Calculated properties

Sc2TiAlN (space group P4/mmm, no. 123) by v2-sregTM → calculated band gap 0.00 eV
calcia (CaO) (space group P63/mmc, no. 194) by B1WC → calculated band gap 4.62 eV [experiment: CaO (Fm-3m): band gap 6.9 eV (direct, from optical data)]
MgZn3Se2Te2 (space group P3m1, no. 156) by GGA-PBEsol → calculated band gap 0.69 eV
Be3Hg2ZnS6 (space group P3m1, no. 156) by HSE06 → calculated band gap 1.32 eV